formula  space group  theory  result  measured
alpha-tellurium dioxide  -  diffusion Monte Carlo on cohesion (with LDA's fixed nodes)  cohesive energy E_coh from diffusion quantum Monte Carlo 3.54 eV/atom  cohesive energy 3.57 eV per atom (heats of formation)
Co3Ni  I4/mmm  DFT (r2SCAN)  volume 10.7 Å3/atom  -